{"formula": "Cu4Ag", "sg": "C2/m", "case": "+2% equibiaxial strain in (100)", "xc": "EAM (force field)", "energy relative to the unstrained cell [meV/atom]": 3.005, "mean in-plane stress, positive in tension [GPa]": 0.984}
{"formula": "WMoS2Se2", "sg": "Pm", "case": "+3% biaxial strain in the (001) plane, other dimensions held", "xc": "MACE-MPA-0+D3(BJ) (machine-learned potential)", "energy relative to the unstrained cell [meV/atom]": 26.18, "mean in-plane stress, positive in tension [GPa]": 6.799}
{"formula": "Zr3Ga2", "sg": "P4/mbm", "case": "+4.5% shear strain between [100] and [001]", "xc": "PET-OMat-S (machine-learned potential)", "energy relative to the unstrained cell [meV/atom]": 10.97, "shear stress [GPa]": 3.847}
{"formula": "GeSiO4", "sg": "I-4", "case": "+0.75% biaxial strain in the (001) plane", "xc": "r2SCAN", "energy relative to the unstrained cell [meV/atom]": -0.064, "mean in-plane stress, positive in tension [GPa]": 0.299}
{"formula": "Ga4P3As", "sg": "P-4m2", "case": "-1.6% biaxial strain in the (001) plane", "xc": "GFN1-xTB (tight binding)", "energy relative to the unstrained cell [meV/atom]": 3.845, "mean in-plane stress, positive in tension [GPa]": -1.715}
{"formula": "CdMgPI", "sg": "P3m1", "case": "ε_biax = +1% in the (0001) plane, all other strains zero", "xc": "PET-OMAD-S+D3(BJ) (machine-learned potential)", "energy relative to the unstrained cell [meV/atom]": 2.032, "mean in-plane stress, positive in tension [GPa]": 1.103}
{"formula": "Ge3Si3N8", "sg": "Pm", "case": "-3% uniaxial strain along [001]", "xc": "PET-OMAD-S+D3(BJ) (machine-learned potential)", "energy relative to the unstrained cell [meV/atom]": 6.899, "uniaxial stress, positive in tension [GPa]": -6.239}
{"formula": "mohite (SnCu2S3)", "case": "uniaxial [010] strain of -0.8%", "xc": "MACE-MPA-0 (machine-learned potential)", "energy relative to the unstrained cell [meV/atom]": 0.263, "uniaxial stress, positive in tension [GPa]": -0.512}
{"formula": "gamma-CuTi", "case": "-0.5% equibiaxial strain in (100)", "xc": "PET-OMat-S (machine-learned potential)", "energy relative to the unstrained cell [meV/atom]": 0.240, "mean in-plane stress, positive in tension [GPa]": -0.609}
{"formula": "MgZn5O6", "sg": "P3m1", "case": "+1.6% biaxial strain in the (10-10) plane", "xc": "rigid-ion Morse (force field)", "energy relative to the unstrained cell [meV/atom]": 2.832, "mean in-plane stress, positive in tension [GPa]": 2.459}
{"formula": "GeSi5N8", "sg": "I-4", "case": "+0.8% biaxial strain in the (001) plane", "xc": "PBEsol", "energy relative to the unstrained cell [meV/atom]": 1.283, "mean in-plane stress, positive in tension [GPa]": 2.712}
{"formula": "Al2Ga2InAs5", "sg": "I-4m2", "case": "+3% equibiaxial strain in (001)", "xc": "revPBE", "energy relative to the unstrained cell [meV/atom]": 12.94, "mean in-plane stress, positive in tension [GPa]": 2.547}
{"formula": "ordered Hf0.5Zr0.5Se2", "sg": "I-4m2", "case": "+2.25% equibiaxial strain in (001)", "xc": "PBEsol", "energy relative to the unstrained cell [meV/atom]": 15.46, "mean in-plane stress, positive in tension [GPa]": 4.159}
{"formula": "GaAlP2", "sg": "P-4m2", "case": "-0.75% uniaxial strain along [001]", "xc": "GFN1-xTB (tight binding)", "energy relative to the unstrained cell [meV/atom]": 0.269, "uniaxial stress, positive in tension [GPa]": -0.517}
{"formula": "TiZnGa2", "sg": "P4/mmm", "case": "+1.5% uniaxial strain along [001]", "xc": "PET-OMat-S (machine-learned potential)", "energy relative to the unstrained cell [meV/atom]": 1.631, "uniaxial stress, positive in tension [GPa]": 2.283}
{"formula": "Pb2Mo", "sg": "P6_422", "case": "uniaxial [1-100] strain of -1.5%", "xc": "MACE-MPA-0 (machine-learned potential)", "energy relative to the unstrained cell [meV/atom]": 1.122, "uniaxial stress, positive in tension [GPa]": -1.119}
{"formula": "double perovskite TaYBa2O6", "sg": "Fm-3m", "case": "uniaxially strained by +2% along [110], zero transverse strain", "xc": "PBE", "energy relative to the unstrained cell [meV/atom]": 4.068, "uniaxial stress, positive in tension [GPa]": 4.469}
{"formula": "Ti2SnPb3O9", "sg": "P4mm", "case": "-0.5% equibiaxial strain in (001)", "xc": "PBEsol", "energy relative to the unstrained cell [meV/atom]": 0.118, "mean in-plane stress, positive in tension [GPa]": -0.432}
{"formula": "Bi2Ni2TiSr", "sg": "R3m", "case": "-0.8% equibiaxial strain in (0001)", "xc": "MACE-MPA-0 (machine-learned potential)", "energy relative to the unstrained cell [meV/atom]": 1.116, "mean in-plane stress, positive in tension [GPa]": -0.962}
{"formula": "FeCrB4", "sg": "P-6m2", "case": "uniaxially strained by +2% along [1-100], zero transverse strain", "xc": "PET-OMat-S (machine-learned potential)", "energy relative to the unstrained cell [meV/atom]": 4.096, "uniaxial stress, positive in tension [GPa]": 8.275}
{"formula": "MoFeCo2P2", "sg": "P-62m", "case": "+3% uniaxial strain along [0001]", "xc": "SevenNet-0 (machine-learned potential)", "energy relative to the unstrained cell [meV/atom]": 3.970, "uniaxial stress, positive in tension [GPa]": 3.826}
{"formula": "wurtzite BN", "case": "uniaxial [0001] strain of +2%", "xc": "vdW-DF-cx", "energy relative to the unstrained cell [meV/atom]": 7.372, "uniaxial stress, positive in tension [GPa]": 19.11}
{"formula": "GaSb-I", "case": "uniaxial [001] strain of +1.6%", "xc": "PBE", "energy relative to the unstrained cell [meV/atom]": 1.284, "uniaxial stress, positive in tension [GPa]": 0.880}
{"formula": "rhombohedral BiFeO3", "sg": "R3c", "case": "+3% uniaxial strain along [0001], other dimensions held", "xc": "PBEsol", "remark": "not the ground state; doubtful", "energy relative to the unstrained cell [meV/atom]": 3.478, "uniaxial stress, positive in tension [GPa]": 3.752}